Computed values

At the DFT-r2SCAN level, HfZr₂C₂ (C2/c, #15) shows a bulk elastic modulus of 170 GPa.

At the r2SCAN+rVV10 level, Cd2Sn2SbAs3 (C2) shows a bulk elastic modulus of 54 GPa.

According to r2SCAN+rVV10, LiPN2 (I-42d) has a bulk elastic modulus of 148 GPa.

According to DFT (LDA), ZrIrSi (Pnma) has a bulk elastic modulus of 228 GPa.